N on O's site with added H near the interface of amorphous HfO2 on amorphous InGaZn4O7 (0.5 Å into the amorphous InGaZn4O7 from interface 1) was studied in hybrid DFT (HSE06) (remark: one site in one model; its depth differs with its charge; the passivant doesn't stay bonded at the defect; not checked against measurements), where its binding energy of H relative to a free H atom (positive if bound), charge state +2 before and after binding equals 4.24 eV.
missing O atom with H added, near the boundary of amorphous SiO$_2$ on amorphous InGaZnO$_4$ (0.8 Å deep in a-InGaZnO$_4$, measured from interface 1) was studied in DFT (r2SCAN) (remark: one site in one model; the passivant doesn't stay bonded at the defect; not checked against measurements), where its binding energy of H relative to a free H atom (positive if bound), charge state +1 before and after binding equals 4.15 eV.
Ga-site Cu with added H close to the a-Al$_2$O$_3$/a-InGaZnO$_4$ interface (1.9 Å deep in a-InGaZnO$_4$, measured from interface 1) was studied in hybrid DFT (HSE06) (remark: one site in one model; not checked against measurements), where its binding energy of H relative to a free H atom (positive if bound), charge state 0 before and after binding equals 4.62 eV and its hydrogen binding energy (positive when bound, relative to the free atom) for a midgap Fermi level in amorphous InGaZnO$_4$ equals 4.62 eV.
Within hybrid DFT (HSE06), a Si dangling bond (backed by three Si) with added H near the interface of SiO2 on Si(001) (model 3) (0.9 Å on the silicon side of interface no. 2) (remark: one site in one model; a lower structure may be missing; this method missed its lab check) is found to have a binding energy of H relative to a free H atom (positive if bound), charge state 0 before and after binding of 3.36 eV, a hydrogen binding energy referenced to the free atom for a Fermi level at the silicon valence band edge (positive when bound) of 3.36 eV, an E$_b$ vs. free H atom (E$_F$ at Si midgap, positive if bound) of 3.36 eV and an energy required to remove H as a free atom with E$_F$ at the bottom of the Si conduction band of 3.17 eV.